| Crystal | Symmetry | Method | Remark | Result |
|---|---|---|---|---|
| Nb₂AlTiC₄ | C2/m, no. 12 | OFR2 | doubtful: it includes the strain energy of another functional's geometry | formation energy -0.5 eV/atom |
| Sr₂BaTe₂S | C2/c, no. 15 | GAM | - | hole mass (harmonic mean over directions) 0.457 m_e; energy of mixing from BaSr2S3 and BaSr2Te3 in the C2/c structure 47.92 meV/atom |